DFT results

Crystal; Space group; Theory; Least direct gap by evGW0 [eV]
monoclinic Zn2Sn2AsP3; #5; evGW0 from r2SCAN; 1.47